* gaseous SnH(SiH3), name: hydrido(silyl)tin: binary-encounter-Bethe (BEB) theory on Hartree-Fock orbitals with an ωB97M-V threshold (remark: this method missed its lab check) peak value of the total electron ionisation cross-section Q_ion 9.97 Å²
* gaseous Hdmpd, name: 2,4-dimethyl-1,3-pentadiene: binary-encounter-Bethe (BEB) theory on G0W0 levels//ωB97X-D3(BJ) (remark: this method missed its lab check) peak value of the total electron ionisation cross-section Q_ion 19.2 Å²
* gaseous MoCl4(thf)2, name: tetrachlorobis(tetrahydrofuran)molybdenum: binary-encounter-Bethe (BEB) theory on G0W0 levels//ωB97X-D3(BJ) (remark: not checked against measurements) peak value of the total electron ionisation cross-section Q_ion 46.4 Å², electron kinetic energy at the ionisation cross-section peak (E_peak) 71 eV
* gaseous SiMe4, name: tetramethylsilane: binary-encounter-Bethe (BEB) theory on G0W0 levels//ωB97X-D3(BJ) (remark: this method missed its lab check) peak value of the total electron ionisation cross-section Q_ion 16.5 Å²